Formula  Symmetry  Method  Result
Pd2MnSi  Cmcm, orthorhombic  r2SCAN meta-GGA  ρλ product along the least favorable axis 22.9 ×10⁻¹⁶ Ω m²; spin polarization of the current 38 %
C24H27N3O8SZn  P1  r2SCAN+rVV10  elastic shear modulus 7.9 GPa; Young's modulus of elasticity 20.8 GPa; Poisson's ratio 0.32; mass density 1.66 g/cm3; bulk modulus −V(∂P/∂V) 14.8 GPa; elastic anisotropy index Aᵁ 5.4
KAg2CuCl6  P1, triclinic  r2SCAN+U+rVV10  magnetic moment per atom 0.10 μ_B/atom
Ca2Ni6As5  I4/mmm, tetragonal  r2SCAN meta-GGA  intensity reflection coefficient at 450 nm 42 %; intensity reflection coefficient at 550 nm 47 %; intensity reflection coefficient at 633 nm 48 %; intensity reflection coefficient at 650 nm 49 %
SrLaCu  Pmma, orthorhombic  r2SCAN meta-GGA  V/N 35.7 A^3/atom
TlCuAsBr6  C2, monoclinic  r2SCAN+rVV10  m_e* at 19° from the (100) plane normal 4.0 m_e; conduction-band effective mass along b 4.5 m_e; m_e* at 19° from c 7.5 m_e
CaLu2O4  Fd-3m, cubic  r2SCAN meta-GGA  density-of-states mass of conduction electrons 0.42 m_e; CB effective density of states at 300 K 6.7e+18 per cm³; energy offset of the second conduction band from the first 0.43 eV; effective hole mass 3.4 m_e; density-of-states mass m_d* for holes 19 m_e; effective density of states for holes at T = 300 K 2e+21 per cm³
Cs2PoBr4Cl2  I4/mmm, tetragonal  r2SCAN+rVV10 shifted to the HSE06 gap  refractive index at 589 nm (E ⊥ c) 2.22; refractive index at 589 nm for light polarized along c 2.04